RuSi<sub>4</sub>P<sub>4</sub> (space group P1), Ge atom occupying a P lattice site (GeP), at (0.34, 0.23, 0.76) on Wyckoff site 1a, growth optimized to form this defect by r2SCAN with HSE06 band edges -> formation energy with Fermi level in mid gap 0.93 eV
La<sub>2</sub>CuGaSe<sub>5</sub> (space group Cmc2<sub>1</sub>), missing Ga atom (VGa), under the most favorable growth conditions for the defect by r2SCAN+rVV10 with HSE06 band edges (remark: further charges may be stable) -> formation energy with Fermi level in mid gap 1.78 eV
BaAl<sub>2</sub>Ge<sub>2</sub>O<sub>8</sub> (space group C2/c), missing O atom (VO), Wyckoff position 8f (0.05, 0.12, 0.99), at the chemical potential limit most favorable to the defect by r2SCAN with HSE06 band edges (remark: further charges may be stable) -> formation energy with Fermi level in mid gap 1.51 eV
Zn2TiO4 (space group P4322), F on O's site, site 8d at 0.02 0.26 0.25, in the growth that favours it most by r2SCAN with HSE06 band edges (remark: further charges may be stable) -> formation energy with Fermi level in mid gap -0.84 eV
BaSr<sub>2</sub>F<sub>6</sub> (space group I4/mmm), missing F atom (VF), 4d position, fractional coordinates 0, 0.5, 0.25, optimal growth conditions for forming this defect by r2SCAN with HSE06 band edges (remark: further charges may be stable) -> formation energy with Fermi level in mid gap -2.05 eV
SrY<sub>2</sub>O<sub>4</sub> (space group Cmcm), La atom occupying a Sr lattice site (LaSr), under the most favorable growth conditions for the defect by r2SCAN with HSE06 band edges -> formation energy with Fermi level in mid gap -1.93 eV
Ba<sub>3</sub>P<sub>6</sub>O<sub>6</sub>N<sub>8</sub> (space group P-3), Si atom occupying a N lattice site (SiN), Wyckoff 6g, x = 0.02, y = 0.33, z = 0.4, equilibrium with the decomposition phases by r2SCAN with HSE06 band edges -> formation energy with Fermi level in mid gap 6.31 eV
Bi2Se2S (space group Pnma), interstitial H, in the growth that favours it most by r2SCAN+rVV10 with HSE06 band edges -> formation energy with Fermi level in mid gap 0.64 eV
delta′-SrSiO<sub>3</sub> (space group P2<sub>1</sub>/c), H in an interstitial position (H<sub>i</sub>), under the most favorable growth conditions for the defect by r2SCAN with HSE06 band edges -> formation energy with Fermi level in mid gap 0.92 eV
TeSeO<sub>4</sub> (space group Cc), N atom occupying an O lattice site (NO), at (0.19, 0.39, 0.18) on Wyckoff site 4a, growth optimized to form this defect by r2SCAN with HSE06 band edges (remark: further charges may be stable) -> formation energy with Fermi level in mid gap 3.00 eV
KCuS (space group Pnma), Mg atom occupying a Cu lattice site (MgCu), under the most favorable growth conditions for the defect by r2SCAN+rVV10 with HSE06 band edges -> formation energy with Fermi level in mid gap 2.52 eV
CuAu-I ordered InGaAs<sub>2</sub>, Ce atom occupying an In lattice site (CeIn), under the most favorable growth conditions for the defect by r2SCAN+rVV10 with HSE06 band edges -> formation energy with Fermi level in mid gap 2.45 eV
ReO3-type UO<sub>3</sub>, Sb atom occupying a U lattice site (SbU), in equilibrium with the competing phases the host would decompose into by r2SCAN with HSE06 band edges (remark: The perfect crystal gains by a distortion that a defect or a carrier set off in another calculation, so it is probably unstable at 0 K, and these numbers are for the undistorted form) -> formation energy with Fermi level in mid gap 1.24 eV
beta-La<sub>2</sub>WO<sub>6</sub> (space group P2<sub>1</sub>2<sub>1</sub>2<sub>1</sub>), missing O atom (VO), at (0.17, 0.3, 0.25) on Wyckoff site 4a, growth optimized to form this defect by r2SCAN with HSE06 band edges (remark: further charges may be stable) -> formation energy with Fermi level in mid gap -1.25 eV
MnP4 (space group Cc), interstitial H, in the growth that favours it most by r2SCAN with HSE06 band edges -> formation energy with Fermi level in mid gap 1.44 eV
zircon (ZrSiO<sub>4</sub>), Al atom occupying a Zr lattice site (AlZr), under the most favorable growth conditions for the defect by r2SCAN with HSE06 band edges -> formation energy with Fermi level in mid gap 1.69 eV
ZnTe (space group P63mc), N on Te's site, site 2b at 1/3 2/3 0.47, in the growth that favours it most by r2SCAN+rVV10 with HSE06 band edges -> formation energy with Fermi level in mid gap 1.47 eV
AgIn<sub>3</sub>P<sub>2</sub>Te<sub>2</sub> (space group P-4m2), Ag-on-In antisite defect (AgIn), 1d position, fractional coordinates 0, 0, 0.5, optimal growth conditions for forming this defect by r2SCAN+rVV10 with HSE06 band edges (remark: further charges may be stable) -> formation energy with Fermi level in mid gap 1.21 eV
Mg<sub>2</sub>ZnS<sub>3</sub> (space group Cc), H in an interstitial position (H<sub>i</sub>), under the most favorable growth conditions for the defect by r2SCAN with HSE06 band edges -> formation energy with Fermi level in mid gap 1.86 eV
MgHgO<sub>2</sub> (space group R-3m), F atom occupying an O lattice site (FO), in equilibrium with the competing phases the host would decompose into by r2SCAN with HSE06 band edges -> formation energy with Fermi level in mid gap 1.03 eV
Nb<sub>3</sub>SBr<sub>7</sub> (space group P3m1), missing S atom (VS), under the most favorable growth conditions for the defect by r2SCAN+rVV10 with HSE06 band edges -> formation energy with Fermi level in mid gap 1.95 eV
Mg<sub>2</sub>VN<sub>3</sub> (space group Cmc2<sub>1</sub>), S atom occupying a N lattice site (S<sub>N</sub>), 8b position, fractional coordinates 0.15, 0.18, 0.58, optimal growth conditions for forming the defect by r2SCAN with HSE06 band edges (remark: further charges may be stable) -> formation energy with Fermi level in mid gap 1.28 eV
Ga<sub>4</sub>Sb<sub>3</sub>As (space group I-42m), H in an interstitial position (H<sub>i</sub>), under the most favorable growth conditions for the defect by r2SCAN+rVV10 with HSE06 band edges -> formation energy with Fermi level in mid gap 2.04 eV
alpha-SnSe (space group Pnma), Se on Sn's site, in the growth that favours it most by r2SCAN+rVV10 with HSE06 band edges (remark: further charges may be stable) -> formation energy with Fermi level in mid gap 1.74 eV
Sr2CuGaO3S (space group P4/nmm), Ga vacancy, in the growth that favours it most by r2SCAN with HSE06 band edges (remark: further charges may be stable) -> formation energy with Fermi level in mid gap 1.80 eV
double perovskite Ba<sub>2</sub>CaTeO<sub>6</sub>, Eu atom occupying a Ca lattice site (EuCa), under the most favorable growth conditions for the defect by r2SCAN with HSE06 band edges (remark: further charges may be stable) -> formation energy with Fermi level in mid gap -0.52 eV
pyrite-type MgTe<sub>2</sub>, I atom occupying a Te lattice site (ITe), under the most favorable growth conditions for the defect by r2SCAN+rVV10 with HSE06 band edges -> formation energy with Fermi level in mid gap 1.25 eV
BaNb<sub>2</sub>O<sub>4</sub> (space group Pbcm), N atom occupying an O lattice site (NO), Wyckoff position 8e (0.01, 0.15, 0.5), at the chemical potential limit most favorable to the defect by r2SCAN with HSE06 band edges -> formation energy with Fermi level in mid gap 0.62 eV
HgCdTe<sub>2</sub> (space group P-4m2), Hg-on-Cd antisite defect (HgCd), under the most favorable growth conditions for the defect by r2SCAN+rVV10 with HSE06 band edges -> formation energy with Fermi level in mid gap -0.01 eV
WMoSe<sub>4</sub> (space group Cmm2), Mo-on-W antisite defect (MoW), under the most favorable growth conditions for the defect by r2SCAN+rVV10 with HSE06 band edges -> formation energy with Fermi level in mid gap -0.03 eV
wurtzite-stannite Ag<sub>2</sub>ZnSiS<sub>4</sub>, Al atom occupying a Si lattice site (AlSi), under the most favorable growth conditions for the defect by r2SCAN with HSE06 band edges -> formation energy with Fermi level in mid gap 0.04 eV
Sb<sub>2</sub>S<sub>3</sub> (space group C2/m), S self-interstitial (S<sub>i</sub>), under the most favorable growth conditions for the defect by r2SCAN+rVV10 with HSE06 band edges (remark: further charges may be stable) -> formation energy with Fermi level in mid gap 1.16 eV